Crystal  Space group  Case  Method  Remark  Result
C  Fd-3m  O on C's site  HSE  -  dNN(O–C) at q = +2 1.63 angstrom; Δr(O) from the lattice site, q = +2 0.02 angstrom; dNN(O–C) at q = +1 1.53 angstrom; Δr(O) from the lattice site, q = +1 0.26 angstrom; dNN(O–C) at q = 0 1.42 angstrom; Δr(O) from the lattice site, q = 0 0.33 angstrom
amorphous phase of In-Ga-Zn-O with 3:1:2 cation stoichiometry  -  O atom (bonded to 2 In and 2 Zn; to 2 In and 1 Zn without the defect; 3.66 Å from the defect) at an O vacancy holding one H (charge +1; as H on metal; the missing O was bonded to 2 In and 2 Zn; nearest metals Zn at 1.8 Å, In at 2.1 Å, In at 2.5 Å, Zn at 2.6 Å and In at 3.1 Å)  r²SCAN  such values missed their lab check; a learned potential made the glass  ¹⁷O NMR quadrupolar coupling parameter C_Q -3.12 MHz; quadrupolar asymmetry 0.74
ferroelectric t-PbTiO3(001) (P4mm) between (001)-oriented platinum plates with no voltage across them  -  17 cation planes thick, ending in PbO, fcc Pt strained to fit the film, single domain, with Ba in place of all the outermost cations at its top interface, polarized away from the top interface  LDA on r²SCAN+rVV10 geometries  not checked against measurements; an interface reacted  n-type Schottky barrier shift at the top interface with respect to the stoichiometric case 0.16 eV
single gas-phase pair of neutral He and Hf atoms  -  lowest electronic state found, relative to the separate atoms  scalar-relativistic MP2  not checked against measurements; lacks spin-orbit coupling, which matters here  pair interaction energy at an interatomic distance of 3.25 Å 0.064 eV
bare W(110)  -  etch step CCl4(g) → CCl (on 3 W) + 3 Cl (each on 3 W) (CCl4 breaking its C-Cl bond), 1.13 nm² cell  rev-vdW-DF2//r²SCAN+rVV10  not checked against measurements  energy change from the separated reactants to the product -8.46 eV
Zn segregant at the coincidence interface between Cu(111) and β-Si3N4(0001)  -  one solute atom per 0.50 nm², matched at 9:1 surface cells, rotated by 0°, Si3N4 strained by -0.3% and -0.3%  r²SCAN  not checked against measurements; an idealized interface, with no sites tried inside the Si3N4  solute binding energy at the most stable site relative to a substitutional site in bulk Cu, negative if bound -0.11 eV
elementary step Ta(NH)I2(ad) → TaI2(ad) + NH(ad) on ε-TaN(10-11) terminated by N atoms  -  -  rev-vdW-DF2  the saddle has no imaginary mode on a rigid slab  transition-state Ta–N bond length for the bond being broken 3.21 angstrom; Bader charge on the adsorbate in the transition state (net) -0.60 e; zero-point energy correction to the forward activation energy -0.01 eV
gas-phase reaction Si(OMe)3(acac) → Si(OMe)2(acac) + OMe  -  acac: acetylacetonato  PBE0-D3(BJ)  not checked against measurements  BDE_298 269.6 kJ mol⁻¹; reaction entropy change at 298 K, 1 bar 187 J/(mol K)
the reaction Ru(CH2CHCHCH2)(CO)3(g) + 1/3 (CH3)3CNH2(g) → Ru(s) + CH2CHCHCH2(g) + 5/6 CH3CCH(g) + 3/2 CO2(g) + 1/3 HCN(g)  -  -  r²SCAN+rVV10//rev-vdW-DF2  this method missed its lab check, putting depositions too far uphill  E_elec(products) − E_elec(reactants) 1.94 eV; Gibbs reaction energy at 200 °C, all gases at 1 bar each 0.19 eV; Gibbs reaction energy at 300 °C, all gases at 1 bar each -0.15 eV; Gibbs reaction energy at 400 °C, all gases at 1 bar each -0.48 eV
pristine (0001) facet of β-phase Si3N4  -  surface N atom (bonded to H and 2 Si; 0.3 Å below the adsorbate-free surface's top heavy atom) beside reacted HCl (split into Cl (on Si) and H (on N)), coverage 0.67 per nm²  HSE06 ΔSCF on r²SCAN+rVV10 geometries  its lab check passed, but had no case like this; the surface is metastable, as it has a lower form; other products may be lower  N 1s BE (vs. E_vac of the adsorbate-free surface, one-point calibration to experiment) 403.56 eV; XPS chemical shift of N 1s from the substrate component 0.90 eV
A15 Nb3Si  -  r2SCAN structure  LAK + Boltzmann transport with a constant mean free path  not checked against measurements; the lattice has imaginary phonons at 295 K in one or more functionals  transverse ordinary magnetoresistance Δρ/ρ0 (three-axis mean, B × mean free path = 100 T·nm) 2.9 %; transverse ordinary magnetoresistance Δρ/ρ0 (three-axis mean, B × mean free path = 1000 T·nm) 52 %; longitudinal orbital magnetoresistance Δρ/ρ at Bℓ = 100 T nm, averaged over three axes 1.3 %; longitudinal orbital magnetoresistance Δρ/ρ at Bℓ = 1000 T nm, averaged over three axes 19 %
F substituting for one Mo atom 0.7 Å beneath the stepped Mo(321) surface  -  F relaxes off the site  r²SCAN+rVV10 on rescaled rev-vdW-DF2 geometries  the same calculation in rev-vdW-DF2 missed its lab check on pure metals; metastable, as the impurity lies lower away from the site  reaction energy for substituting F for Mo, consuming HF(g) and yielding ½ H2(g) and Mo(s) 0.05 eV; energy change on moving the impurity to this site from an equivalent site 4.0 Å below the surface -3.71 eV